{"compound": "O vacancy–H complex near the amorphous Al2O3/bixbyite In2O3(001) interface", "system": "located in bixbyite-type In2O3 at a distance of 7.3 Å from interface 1", "method": "r²SCAN", "remark": "one site in one model; not checked against measurements", "binding energy (positive if bound) relative to interstitial H 7.3 Å into the bixbyite In2O3 (Fermi level at the CBM of bixbyite In2O3) [eV]": 0.14}